O vacancy near the interface of orthorhombic HfO2(100) on amorphous SiO2, 5.7 Å into the orthorhombic HfO2 from interface 2, at a site bonded to 3 Hf by TASK (remark: one site in one model; a metastable level in HSE06; the same calculation in HSE06 missed its lab check) → E_t − E_V (0/-1, o-HfO2) 4.95 eV, E_t − E_V (-1/-2, o-HfO2) 4.83 eV